First-principles data

r2SCAN on HSE06 geometries gives the strontium–hydrogen complex (Sr_Hf–H_i) in o-hafnium dioxide (Pca2_1) (charge 0, spin 1/2, about C1 symmetry, nucleus: Hf with 7 O at 2.01 to 2.27 Å, 3.99 Å from the atom with the most spin) (remark: this charge is never the stable one; the electron may be partly the host's own) a Voronoi spin population of the atom of 0.008 electrons.